Calculated properties

RbS₂Tb in R-3m, no. 166 by r²SCAN and r²SCAN+rVV10 => highest longitudinal-optic (LO) polar mode frequency 295 cm^-1
MnO₁₄P₄V in P1, no. 1 by r²SCAN+U and HSE06 => highest longitudinal-optic (LO) polar mode frequency 1283 cm^-1
O₃RuY in Pnma, no. 62 by PBEsol+U => highest longitudinal-optic (LO) polar mode frequency 676 cm^-1
Sm(HCO₂)₃ (samarium(III) formate) in R3m, no. 160 by r2SCAN meta-GGA => highest longitudinal-optic (LO) polar mode frequency 3052 cm^-1
Na5TaO5 in C2/c by r2SCAN meta-GGA => highest longitudinal-optic (LO) polar mode frequency 764 cm^-1
6H-Ba₃O₉Ru₂Y by r²SCAN and HSE06 => highest longitudinal-optic (LO) polar mode frequency 738 cm^-1
CdF₆Pt in R-3, no. 148 by r2SCAN meta-GGA => highest longitudinal-optic (LO) polar mode frequency 636 cm^-1
BaCrO₆Se in C2, no. 5 by r²SCAN and HSE06 => highest longitudinal-optic (LO) polar mode frequency 761 cm^-1
Mg₃N₂ (magnesium nitride) in P6₃/mmc, no. 194 by r2SCAN meta-GGA => highest longitudinal-optic (LO) polar mode frequency 731 cm^-1
SSe₃W₂ in P-6m2, no. 187 by r²SCAN and r²SCAN+rVV10 => highest longitudinal-optic (LO) polar mode frequency 423 cm^-1
BiNiO₃ (bismuth nickelate) in R3, no. 146 by r²SCAN+U and HSE06 => highest longitudinal-optic (LO) polar mode frequency 567 cm^-1
RhF3 in R-3c by r2SCAN meta-GGA => highest longitudinal-optic (LO) polar mode frequency 610 cm^-1